Simulation summary

Calculations on Au3BiS4 [I-42m] with DFT (PBEsol) yield a lowest optical phonon at the zone centre (negative if imaginary) of 20.18 cm⁻¹. With r2SCAN meta-GGA, we obtain for GaAl2N3 [Immm] (at 4 GPa) a volume of 8.5 Å³ per atom. With SG4, we obtain for GaZn$_{2}$AgTe$_{4}$ [I$\bar{4}$2m] a hole mass (harmonic mean over directions) of 0.176 m_e, a shear modulus (Hill average) of 20.02 GPa, a Young's modulus (Hill average) of 52.95 GPa, an elastic constant C11 of 67.43 GPa and an elastic constant C12 of 41.31 GPa. With DFT (PBEsol), we obtain for PdSe$_{2}$F [C222$_{1}$] ([100] axis strained uniaxially by +3%) a volume of 18.6 Å³ per atom.